Y2VO4(PO4) (I-4m2, no. 119) by r2SCAN shifted to the HSE06 gap -> ordinary index no at 589 nm (E ⊥ c) 1.87, RI at 589 nm (along c) 2.01
NiAu4Zn2 (I4/mmm, no. 139) by DFT-r2SCAN -> single-crystal elastic constant C11 217 GPa, single-crystal elastic constant C12 107 GPa, single-crystal elastic constant C13 114 GPa, single-crystal elastic constant C33 156 GPa, single-crystal elastic constant C44 58.7 GPa, single-crystal elastic constant C66 34.5 GPa
CdZn2Se3 (Cc, no. 9) by r2SCAN+rVV10 -> G 23.4 GPa, modulus of elasticity 62.4 GPa, Poisson's coefficient ν 0.33, mass density 5.48 g/cc, modulus of hydrostatic compression 62.7 GPa, A^U 0.97
HgNpCl3 (P-1, no. 2) by r2SCAN+rVV10 -> shortest Np–Cl bond length 2.72 angstrom, shortest Hg–Np bond length 3.34 angstrom
Sr3AlAs3 (Cmce, no. 64) by r2SCAN+rVV10 -> principal EFG component Vzz at the Al site -0.68 ×10²¹ V/m², EFG asymmetry parameter η at the Al site 0.80, Al quadrupolar coupling constant CQ (absolute value) 2.43 MHz, highest Al NQR frequency 0.663 MHz
La2Pd4Ga3Sb (P-4m2, no. 115) by DFT-r2SCAN -> number of electrons in occupied 4s states per Ga atom 1.2, barycentre of the filled part of the Ga 4s band referenced to the Fermi energy -6.56 eV, number of electrons in occupied 4p states per Ga atom 2.1, barycentre of the filled part of the Ga 4p band referenced to the Fermi energy -2.73 eV, number of electrons in occupied 5s states per Sb atom 1.5, barycentre of the filled part of the Sb 5s band referenced to the Fermi energy -10.07 eV
Sr2Ca2Pd15 (R-3m, no. 166) by DFT-r2SCAN -> NN Pd–Pd separation 2.67 angstrom, shortest Ca–Pd bond length 2.81 angstrom, shortest Sr–Pd bond length 3.22 angstrom
C15H18N2 (P-1, no. 2) by r2SCAN+rVV10 -> V/N 8.6 Å^3/atom
C7H7ClCuNO2 (P2_1/c, no. 14) by r2SCAN+rVV10 -> ⟨q_Bader⟩(N) -1.31 e, ⟨q_Bader⟩(H) 0.16 e, ⟨q_Bader⟩(Cu) 0.64 e, ⟨q_Bader⟩(C) 0.38 e, ⟨q_Bader⟩(O) -1.24 e, ⟨q_Bader⟩(Cl) -0.65 e
GdHoCu2O2S2 (P4mm, no. 99) by DFT-r2SCAN (remark: 4f levels left out) -> E_above_hull 28 meV per atom, mass density 7.46 g/cc, net magnetisation (Ho-4f moments not included) 0.00 μB per formula unit
C14H14CdN2O5S2 (C2/c, no. 15) by r2SCAN+rVV10 -> b-axis hole mass mh,b 7.9 m_0, hole mass 15° off the ab-plane normal 10 m_0, hole effective mass at 15° from the a axis 20 m_0
Rh6Zn5B (Immm, no. 71) by DFT-r2SCAN -> ρλ along the worst axis 11.1 ×10⁻¹⁶ Ω m²
VOF2 (P21/c) by r2SCAN+U -> electron effective mass for density of states calculations 7.2 m_0, effective density of states in the conduction band at 300 K 4.9e+20 per cm³, energy offset of the next same-spin conduction band 0.02 eV, effective mass of holes 16 m_0, hole DOS effective mass 28 m_0, effective DOS Nv (T = 300 K) 3.8e+21 per cm³
Nb6PdPt (I4/mmm, no. 139) by DFT-r2SCAN -> calculated band gap with SOC 0.00 eV
Li6CuB4O10 (P1, no. 1) by DFT-r2SCAN -> B/G 1.63, longitudinal wave speed cL 6.60 km s⁻¹, shear sound velocity 3.84 km s⁻¹, Debye velocity 4.26 km s⁻¹, θD 603 K, glass limit of κ_lat 1.8 W m⁻¹ K⁻¹
Cu3OF5 (P1, no. 1) by DFT-HSE06 -> calculated minimum direct energy gap 1.52 eV